First-principles data

| Compound | Symmetry | Theory | Remark | ΔE_mix vs. R3̄m Ti₄Mo₃ and R3̄m Hf₄Mo₃ [meV atom⁻¹] |
|---|---|---|---|---|
| monoclinic ordered Hf₀.₅Ti₃.₅Mo₃ | Pm | hybrid DFT (HSE06) | doubtful: it includes the strain energy of another functional's geometry | 4.703 |
| Hf5Ti3Mo6 | Pm | hybrid DFT (HSE06) | doubtful: it includes the strain energy of another functional's geometry | 11.44 |